Calculated properties

DFT-r2SCAN predicts that Bi2Sn3P6 (R3m) has a mean atomic volume of 22.6 A^3/atom.